Calculated properties

HSE gives an isolated sheet of SbScSeTe2 (uniaxial strain of +1% parallel to the shortest primitive vector) (remark: doubtful: the k-points may have missed a band edge, or a crossing of bands) a theoretical VBM–CBM gap of 1.25 eV.
r²SCAN predicts that hafnium nitride (HfN) in P6_3/mmc, no. 194 (uniaxial ε_[0001] = +1.6%, ε_⊥ = 0) has a density of states N(E) averaged over approximately E_F ± 0.2 eV of 0.261 states/eV per atom, a ΔE vs. the undeformed cell of 5.011 meV atom⁻¹ and a tension-positive uniaxial stress of 9.205 GPa.
PET-OMat-S (machine-learned potential) gives AsGaInN in R3m, no. 160 a minimum optical phonon frequency ω_min at the Γ point (imaginary modes negative) of 68.21 cm^-1.
rVV10 gives CrTi2HfN4 in Pmmm (-2% biaxial strain in the (001) plane) a density of states N(E) averaged over approximately E_F ± 0.2 eV of 0.376 states/eV per atom, a spin polarization ratio near the Fermi energy of -8.07 % and a maximum local spin moment of 1.873 μB.
SevenNet-0+D3(BJ) (machine-learned potential) gives GaInO3 in C2/m, no. 12 a formation enthalpy of -1.73 eV atom⁻¹.
DFT-LDA gives CoFeMn2 in Pmmm, no. 47 a total magnetic moment per atom of 1.53 Bohr magnetons per atom.
GGA-PBEsol predicts that AlCo2Ni in P2_1/m, no. 11 has a total magnetic moment per atom of 0.66 Bohr magnetons per atom.
DFT-LDA predicts that Ir3Co7 in P3m1 (at 2.5 GPa) has a density of states N(E) averaged over approximately E_F ± 0.2 eV of 1.111 states/eV per atom, a spin polarization ratio near the Fermi energy of -13.90 % and a maximum local spin moment of 1.585 μB.
PET-OMat-S (machine-learned potential) gives Ca3NiReSe7 in I4mm, no. 107 an average volume per atom of 24.4 Å^3/atom.
GGA-PBEsol gives Ti3Zn in Pm-3m, no. 221 an average volume per atom of 15.5 Å^3/atom.
GGA-PBEsol gives GaN2Y in R3m, no. 160 an elastic tensor component C13 of 87.16 GPa, an elastic tensor component C33 of 271.1 GPa, an elastic tensor component C44 of 3.67 GPa and a ν (Hill average) of 0.415.
rev-vdW-DF2 predicts that O2PbSn in P4mm, no. 99 ([110] axis strained uniaxially by +0.5%) (remark: doubtful) has a hole effective mass (harmonic mean over directions) of 2.151 m₀.
MEAM (force field) predicts that Co3Mn in P4/mmm, no. 123 has an average volume per atom of 11.2 Å^3/atom.
optB88-vdW predicts that AlCoMnSi in F-43m, no. 216 ([111] axis strained uniaxially by -0.75%) has a mean carrier speed at the Fermi energy of 3.292 10⁵ m/s, a ΔE vs. the undeformed cell of 0.577 meV atom⁻¹ and a tension-positive uniaxial stress of -2.267 GPa.
PET-MAD-S 1.6 (machine-learned potential) predicts that CSW in C2/m, no. 12 (at 7.5 GPa) has an average volume per atom of 11.4 Å^3/atom.
MS2 gives FeB-type titanium monosilicide in Pnma, no. 62 a density of states N(E) averaged over approximately E_F ± 0.4 eV of 0.367 states/eV per atom.
PET-OMat-S (machine-learned potential) gives AgScSSe in Cc an incompressibility of 51 GPa.
GLLB-SC predicts that cubic mercuric fluoride (at 10 GPa) has a theoretical VBM–CBM gap of 3.04 eV.
GGA-PBE predicts that AlO3Sc in P3m1, no. 156 has an electron effective mass of 0.46 m₀.
GGA-PBE predicts that TaVO5 in P21/m (+1.12% shear strain between [010] and [001]) (remark: doubtful) has an electron effective mass of 2.53 m₀.
GLLB-SC gives ordered Sc0.5Al0.5N in P3m1, no. 156 (uniaxial ε_[11-20] = -3.6%, ε_⊥ = 0) an electron effective mass of 0.34 m₀.
DFT-LDA gives Cr3Co3Ir2 in P-6m2 a lattice parameter along the a axis of 5.075 Å, a lattice constant c of 4.014 Å, a density ρ of 13.30 g cm⁻³, an avg. NN distance r_NN of 2.460 Å, a minimum distance from Co to its nearest neighbors of 2.455 Å and a maximum first-shell bond length around cobalt of 2.606 Å.
optB88-vdW gives InAl5 in C2/m (remark: doubtful) a density of states N(E) averaged over approximately E_F ± 0.2 eV of 0.381 states/eV per atom.
GFN1-xTB (tight binding) predicts that 14H-silicon carbide in P3m1, no. 156 has an electron effective mass of 0.64 m₀. Experimentally, SiC (α, wurtzite, P63mc) has an electron mass of 0.6 m_e.
GLLB-SC predicts that ordered Ge0.25Si0.75 in P3m1, no. 156 (ε_biax = +1.2% in the (0001) plane) has an electron effective mass of 0.29 m₀.
rVV10 gives WMo3Te8 in P-6m2 an electron effective mass of 0.53 m₀.
SevenNet-l3i5+D3(BJ) (machine-learned potential) gives F3La2N3Sc2 in Pm, no. 6 an average volume per atom of 14.9 Å^3/atom.
GGA-PBE predicts that ordered PdIrGe0.5Si0.5 in P-6m2, no. 187 (remark: doubtful: it includes the strain energy of another functional's geometry) has a formation enthalpy of -0.09 eV atom⁻¹.
r²SCAN gives ordered AlAs0.5Sb0.5 in R3m, no. 160 a theoretical direct band gap of 0.891 eV.
SevenNet-l3i5 (machine-learned potential) predicts that Zr3Co3Ge2Si in P-6 has an elastic tensor component C44 of 78.79 GPa, a ν (Hill average) of 0.340, an isotropic aggregate V_P of 5.616 km/s, a polycrystalline transverse sound velocity of 2.768 km/s and an elastic Debye temperature θ_D of 372.6 K.
PET-MAD-S 1.6 (machine-learned potential) predicts that Ca2Pb3Si3 in P-4m2 has a formation enthalpy of 0.01 eV atom⁻¹.
GFN1-xTB (tight binding) predicts that TiSi4C5 in I-4m2 has an electron effective mass of 5.54 m₀.